crystal, space group, case, method, remark, result
ilmenite CdSnO3, -, "(10-14) surface, terminated by O over 2 O, from the bulk band edges", DFT-HSE06, -, IP 8.19 eV
monoclinic ordered Hf0.5Zr0.5O2, Pc, "silicon substituting for hafnium paired with tantalum substituting for hafnium, long-range-ordered alloy", DFT-HSE06, some electrons of Si_Hf–Ta_Hf(-4) may be the host's own; Si_Hf–Ta_Hf(-4) may not be converged; some electrons of Si_Hf(-2) may be the host's own; some electrons of Ta_Hf(-4) may be the host's own, "complex binding energy (Fermi energy at the conduction band edge, energy released on pairing) -0.83 eV"
α-MoB2, P6/mmm, "(0001) surface, terminated by 2 B over Mo", DFT-r2SCAN, -, work function Φ 6.18 eV
orthorhombic SiSe2, Cmc21, -, DFT-HSE06, -, computed monolayer band gap 2.08 eV
tetragonal ZnTa2O6, P42/mnm, "nitrogen substituting for oxygen, Wyck. 4f, x/a = 0.31, y/b = 0.31, z/c = 0", r²SCAN with HSE06 band edges, -, full width at half maximum of the emission band at room temperature for electron capture at charge 0 0.74 eV
thortveitite-type In2Si2O7, -, silicon interstitial, r²SCAN with HSE06 band edges, further charges may be stable, (4+/2+) transition level above the valence band 2.70 eV; (4+/2+) transition level below the conduction band 2.02 eV; (2+/0) transition level above the valence band 3.90 eV; (2+/0) transition level below the conduction band 0.82 eV
Cu2In2TeS3, C2, "F on S's site, site 4c at 0.25 0.73 0.73, in the growth that favours it most", r²SCAN with HSE06 band edges, further charges may be stable, defect formation enthalpy with the Fermi energy at midgap 0.85 eV
monoclinic HfO2, P21/c, Y on Hf's site next to interstitial F, DFT-HSE06, Y_Hf–F_i(+1) can rearrange into a lower defect; Y_Hf–F_i(+1) is lower with its parts further apart; the host may rearrange around Y_Hf–F_i(+1); a lower state of Y_Hf–F_i(+1) may be missing; Y_Hf–F_i can rearrange into a lower defect, total magnetisation (charge state +1) 1 μ_B